inverse spinel nickel gallium oxide(011) slab (Imma), terminated by half a layer of Ni2Ga, with O beneath; r²SCAN+U; mean tensile surface stress (τ_11 + τ_22)/2 -5.8 N/m